{"compound": "Ir6LiAl5", "space_group": "No. 65", "system": "+1.5% uniaxial strain along [001]", "method": "AM05", "DOS near E_F (about ±0.4 eV) [states/eV per atom]": 0.205}
{"compound": "HfTiSi2O8", "space_group": "No. 119", "method": "DFT-PBEsol", "remark": "without LO-TO splitting", "highest phonon wavenumber at q = 0 (without LO–TO splitting) [cm^-1]": 1055}
{"compound": "ScTe", "space_group": "No. 194", "system": "+1.5% biaxial strain in the (10-10) plane", "method": "WC", "DOS near E_F (about ±0.2 eV) [states/eV per atom]": 0.559, "total energy per atom referenced to zero strain [meV/atom]": 3.199, "mean biaxial stress (tension positive) [GPa]": 1.548}
{"compound": "SnV2S6", "space_group": "No. 12", "system": "spins ferromagnetic", "method": "HSE06+D3(BJ)", "theoretical band gap [eV]": 0.00}
{"compound": "Ag2HgSnS2Se2", "space_group": "Cm", "method": "TM", "remark": "doubtful", "k (589 nm)": 0.889}
{"compound": "Ga4Al2N5P", "space_group": "Cm", "system": "at 6 GPa", "method": "DFT (r2SCAN)", "cell volume per atom [Å^3/atom]": 12.0}
{"compound": "In2Ga5P7", "space_group": "No. 160", "system": "+1.5% uniaxial strain along [0001]", "method": "DFT-PBEsol", "electron effective mass m* [m₀]": 0.09}
{"compound": "MgCd2HgS4", "space_group": "No. 121", "method": "DFT (r2SCAN)", "formation energy from the elements [eV atom⁻¹]": -0.86}
{"compound": "Hf3NbC2Si2", "space_group": "P3m1", "method": "DFT-PBEsol", "cell volume per atom [Å^3/atom]": 14.8}
{"compound": "Fe2PtMn3Ni2", "space_group": "R3m", "method": "DFT-PBEsol", "remark": "doubtful", "formation energy from the elements [eV atom⁻¹]": 0.06}
{"compound": "SrSbAsO6", "space_group": "No. 149", "method": "DFT-PBEsol", "electron effective mass m* [m₀]": 0.41}
{"compound": "Mg5CdS2Se4", "space_group": "P1", "method": "PET-MAD-S 1.6 (machine-learned potential)", "formation energy from the elements [eV atom⁻¹]": -1.41}
{"compound": "Ca2CdPSb", "space_group": "Cmc21", "system": "+1% uniaxial strain along [100]", "method": "PET-OMat-S+D3(BJ) (machine-learned potential)", "cell volume per atom [Å^3/atom]": 25.9}
{"compound": "SrTiH4", "space_group": "No. 166", "system": "at 8 GPa", "method": "WC", "theoretical band gap [eV]": 0.00}
{"compound": "SrH2S2", "space_group": "P-3m1", "method": "vdW-DF", "C33 [GPa]": 15.99, "C44 [GPa]": 7.81, "ν_VRH": 0.306}
{"compound": "ReF6", "space_group": "No. 148", "system": "at 4 GPa", "method": "PBEsol+SOC", "largest single-site spin moment (m_max) [μB]": 0.686, "max. abs. orbital moment on a single atom [μB]": 0.398}
{"compound": "Mg3LaZr2", "space_group": "P4/mmm", "method": "DFT (LDA)", "DOS near E_F (about ±0.2 eV) [states/eV per atom]": 1.170}
{"compound": "In7Pb5", "space_group": "No. 25", "system": "+0.75% biaxial strain in the (001) plane", "method": "HISS", "cell volume per atom [Å^3/atom]": 28.6}
{"compound": "MgZrCoIn", "space_group": "No. 93", "method": "optB86b-vdW", "remark": "doubtful: it includes the strain energy of another functional's geometry", "formation energy from the elements [eV atom⁻¹]": -0.02}
{"compound": "In2AlGaSe6", "space_group": "P1", "system": "+2.25% uniaxial strain along [001], other dimensions held", "method": "GLLB-SC", "theoretical lowest direct band-gap energy E_dir [eV]": 2.284}
{"compound": "Au2SbSe", "space_group": "No. 166", "method": "DFT-PBEsol", "formation energy from the elements [eV atom⁻¹]": -0.03}
{"compound": "Tl2ZnF4", "space_group": "No. 139", "system": "+2% biaxial strain in the (001) plane, other dimensions held", "method": "hybrid DFT (HSE06)", "threshold energy for strong absorption (10 per micrometer) [eV]": 5.237, "589 nm reflectivity [%]": 7.350, "n(589 nm)": 1.744, "k (589 nm)": 0.000, "n(193 nm)": 1.942, "k (193 nm)": 1.008}
{"compound": "Hf2VPb", "space_group": "P4/mmm", "method": "DFT-PBEsol", "remark": "without LO-TO splitting", "highest phonon wavenumber at q = 0 (without LO–TO splitting) [cm^-1]": 201}
{"compound": "C2H4N2Se2", "space_group": "No. 14", "system": "at 2 GPa", "method": "HSE06+D3", "cell volume per atom [Å^3/atom]": 12.1}